First-principles data

SrPd2Al(10-10) surface (P63/mmc, #194), t_film = 11.3 Å; GGA-PBEsol; surface energy γ 1.37 J/m2
Ir2NiGe4 (C2/m, #12); GGA-PBEsol; average DOS within approximately ±0.2 eV of the Fermi level 0.360 states/eV per atom; Voigt–Reuss–Hill shear modulus 53.66 GPa; aggregate Young's modulus Y (VRH) 141.3 GPa; Poisson's ratio νH in the Hill approximation 0.317; longitudinal sound velocity vl (polycrystalline) 4.332 km/s; isotropic aggregate VS 2.244 km/s
Ag2CdSiS4 (Pmn21, #31); HSE; E_onset (α = 10 μm⁻¹) 3.921 eV; 589 nm reflectivity 17.75 %; index of refraction n for 589 nm light 2.456; k (589 nm) 0.000; index of refraction n for 193 nm light 2.438; k (193 nm) 1.402
La2PtN2(110) surface (I4/mmm, #139), t_film = 10.5 Å; optB88-vdW (remark: doubtful: it includes the strain energy of another functional's geometry); surface energy γ 1.01 J/m2
Cu2InGaSe2Te2(100) surface (C2, #5), t_film = 11.8 Å; r²SCAN; computed minimum direct band gap 1.108 eV
Sr2IrO3, slab model of the (100) surface, thickness: approx. 7 Å, indexing: ordered cell, substitution: Cu for outermost Ir; r²SCAN (remark: doubtful); magnetization M 0.02 μ_B/atom
Pb3SnS4 (Pm, #6), neutral vacancy on the S sublattice (V_S) (site 4 of 4), 32-atom supercell, elemental reference states; optB88-vdW (remark: doubtful: it includes the strain energy of another functional's geometry); formation energy E_f 2.33 eV
Rb5Hg19 (I4/m, #87), Cd at the Hg position (Cd_Hg) (4-fold site), 1 out of 19; PET-OMAD-S (machine-learned potential); substitutional energy 0.27 eV